Simulation summary

Within r2SCAN+SOC, trigonal ZrNbInC (#164) is found to have a density of states within about 0.2 eV of the Fermi level of 0.308 states/eV per atom. tetragonal FeCo2Ga4 (#139) (+2.4% biaxial strain parallel to (001)) was studied in DFT-r2SCAN (remark: doubtful), where its density of states within about 0.2 eV of the Fermi level equals 0.322 states/eV per atom, its spin polarisation near the Fermi level equals -64.76 % and its largest spin moment on one atom equals 1.920 μB. Within DFT (LDA), Ta3Ag (Cmmm) (at 8 GPa) is found to have a density of states within about 0.2 eV of the Fermi level of 0.757 states/eV per atom and a mean Fermi velocity of 4.254 10⁵ m/s. Within BEEF-vdW, tetragonal ZrCrPt6 (#123) is found to have a density of states within about 0.2 eV of the Fermi level of 0.963 states/eV per atom, a spin polarisation near the Fermi level of 51.88 % and a largest spin moment on one atom of 3.048 μB. TaCu2Al (P63/mmc) was studied in HSE03, where its density of states within about 0.2 eV of the Fermi level equals 0.209 states/eV per atom. trigonal TaSn2S2Se4 (#156) was studied in TASK, where its density of states within about 0.2 eV of the Fermi level equals 0.247 states/eV per atom. tetragonal YPd5Se (#123) was studied in v2-sregTM, where its density of states within about 0.2 eV of the Fermi level equals 0.481 states/eV per atom. orthorhombic Ta3VCo2 (#42) (+1.5% [001] uniaxial strain, lateral dimensions fixed) was studied in DFT (LDA), where its density of states within about 0.2 eV of the Fermi level equals 0.956 states/eV per atom. Within vdW-DF3-opt1, tetragonal In3BiTe2 (#139) is found to have a density of states within about 0.2 eV of the Fermi level of 0.395 states/eV per atom. TiNi2Si6 (P-3m1) was studied in HSE12s, where its density of states within about 0.2 eV of the Fermi level equals 0.292 states/eV per atom. Within SCAN, tetragonal La2Ir3GaSi4 (#115) is found to have a density of states within about 0.2 eV of the Fermi level of 0.601 states/eV per atom. hexagonal FeS (#187) (at the lattice parameters of TiS) was studied in DFT-HSE06, where its density of states within about 0.2 eV of the Fermi level equals 0.100 states/eV per atom, its spin polarisation near the Fermi level equals -64.87 % and its largest spin moment on one atom equals 3.633 μB. Experimentally, unstrained FeS (hexagonal) has an ordered moment of 4 μB (for Fe, neutron diffraction).